{"compound": "HfO₂(1̄11) (monoclinic, clean surface)", "system": "Si atom (in C4H12NSi; bonded to N and 2 C, and to O of the surface) of reacted SiMe2(NMe2)2 (split into C4H12NSi (on Hf and O) and C2H6N (on Hf)), 0.76 nm⁻² coverage", "method": "r2SCAN on r2SCAN+rVV10 geometries", "remark": "other products may be lower", "Si Bader charge (ground state) [e]": 2.96, "Bader charge on Si in the core-hole state, including the charge of the hole [e]": 2.49, "gain in QTAIM electron population of the adsorbate due to the core hole (exaggerates the charge transfer)": 0.27}